Simulation summary

Compound  Case  Theory  Remark  C_Q(¹⁷O) [MHz]
a-InGaZnO₄ at a low density of 4.75 g/cm³  O atom (bonded to 1 Ga and 3 Zn; 2.98 Å from the defect) at an O vacancy (charge 0; the missing O was bonded to 1 In, 1 Ga and 1 Zn; nearest metals In at 1.5 Å, Zn at 1.7 Å, Ga at 2.7 Å, Zn at 2.9 Å and Zn at 3.5 Å)  HSE06 on r2SCAN geometries  such values missed their lab check; a learned potential made the glass; includes a lasting rearrangement of the glass  2.52